At the r2SCAN on r2SCAN+rVV10 geometries level, a t-HfO2 (101) slab in vacuum (P42/nmc, 6 cation layers) (indexed on a 3.6 × 3.6 × 5.2 Å cell, bare, doped with 1 Zr for Hf per 45 Å² cell, dopants in the outermost cation layer) (remark: the same calculation in r2SCAN+rVV10 missed its lab check; the doped film is only metastable; the doped film is only metastable with the dopants in the middle) shows a segregation energy from the film's middle (negative if favorable) of -0.123 eV per Zr.